Calculated properties

[HSEsol] BaIn2Ga (010) surface (space group #38), d_slab = 12.6 Å: average DOS within approximately ±0.2 eV of the Fermi level = 0.371 states/eV per atom
[r²SCANh] K2NaBP2 (space group #12): computed largest eigenvalue gap in the neighborhood of the Fermi level = 2.635 eV, computed energy gap between occupied and unoccupied states = 2.635 eV
[r2SCAN] ordered ZnSn0.75Si0.25P2 (space group #5): lattice constant a = 7.889 Å, unit-cell edge length b = 11.12 Å, lattice constant c = 7.892 Å, density = 4.289 g/cm³, average nearest-neighbor distance ⟨dNN⟩ = 2.358 Å, conventional unit-cell parameter β = 90.01 °
[LDA] Nb16CuPt (space group #65): average DOS within approximately ±0.4 eV of the Fermi level = 0.994 states/eV per atom
[HSE06] VCo3 (space group #221), W_Co defect, sublattice concentration 1/24: average DOS within approximately ±0.4 eV of the Fermi level = 0.390 states/eV per atom
[HSE06] BaCa2Au2 (space group I4/mmm), (100) surface, 7.2 Å film: computed energy band gap = 0.0 eV
[PET-OMat-S+D3(BJ) (machine-learned potential)] ZrS2 (space group #186), Se_S defect (site 1 of 2), sublattice concentration 1/16: substitution energy E_sub = 0.5 eV
[vdW-DF-cx] thoreaulite (Ta2SnO6), vanadium on the Sn site, sublattice concentration 1/4: cell spin magnetic moment = 3 Bohr magnetons, maximum local spin moment = 2.622 Bohr magnetons